SG4 run on Ti6MoCo5 (space group Cmmm) finished: calculated Eg = 0.00 eV